Simulation summary

Compound, Space group, System, Method, Surface energy [J/m²]
CsF2N2Re (001) surface, No. 15, 12.2 Å film, PET-MAD-S 1.6 (machine-learned potential), 0.11